Y₃Ga₂Ge₂ [C2/m] by DFT-r2SCAN -> formation energy -0.84 eV per atom
NiClF₃ [P1] by r2SCAN+U+rVV10 -> formation energy -1.44 eV per atom
RuIrCuSi [F4̄3m] by DFT-r2SCAN -> formation energy -0.31 eV per atom
W4O10(PO4) [P212121] by r2SCAN+U -> formation energy -2.26 eV per atom
C₇H₈N₂S [P2₁/c] by r2SCAN+rVV10 -> formation energy -0.07 eV per atom
Nb₂VPd [P4/mmm] by DFT-r2SCAN -> formation energy -0.12 eV per atom
Ti₂Cr₄C₃As₃ [C2/c] by DFT-r2SCAN -> formation energy -0.43 eV per atom
Sc₃NiPd₂ [P4/mmm] by DFT-r2SCAN -> formation energy -0.76 eV per atom
LaMg₅Ga₃ [Cmcm] by DFT-r2SCAN -> formation energy -0.25 eV per atom
Mg2In9Ga [P4/mmm] by DFT-r2SCAN -> formation energy -0.03 eV per atom
La₂RuRh₃P₄ [P4̄m2] by DFT-r2SCAN -> formation energy -1.21 eV per atom
KCrO₃(IO₃) [P2₁/c] by r2SCAN+rVV10 -> formation energy -1.37 eV per atom
CaInP [P3m1] by r2SCAN+rVV10 -> formation energy -0.81 eV per atom
CsCeSiSe₄ [P2₁2₁2₁] by r2SCAN+rVV10 -> formation energy -1.49 eV per atom
ScPdAuZn [F4̄3m] by DFT-r2SCAN -> formation energy -0.71 eV per atom
Y₄Ga₂O [P2₁/m] by DFT-r2SCAN -> formation energy -1.33 eV per atom
Hf3TiSb2P2 [P3m1] by DFT-r2SCAN -> formation energy -1.08 eV per atom
Sr₂In₅Sn [I4mm] by DFT-r2SCAN -> formation energy -0.44 eV per atom
NaAgSiF₆ [P312] by DFT-r2SCAN -> formation energy -2.85 eV per atom
Sr₈Pd₃Ag₂ [Cmmm] by DFT-r2SCAN -> formation energy -0.33 eV per atom
Na2CdPuSe4 [P2/m] by r2SCAN+rVV10 -> formation energy -1.31 eV per atom
Cs2CaTa6Cl18 [R-3] by DFT-r2SCAN -> formation energy -1.81 eV per atom
Zr₂Fe₅AlB₂ [Pbam] by DFT-r2SCAN -> formation energy -0.28 eV per atom
Rb3Cu2PuCl9 [C2/m] by r2SCAN+rVV10 -> formation energy -1.85 eV per atom